Computed values

At the r²SCAN level, CaYPt2 in P4/mmm (+1.5% uniaxial strain along [001]) (remark: without LO-TO splitting) shows a top optical phonon of 227 cm-1.